DFT results

Nb₂WGe₂Si₄ [C2/m, #12], +3% uniaxial strain along [001] by DFT-r2SCAN → atomic volume 15 Å^3/atom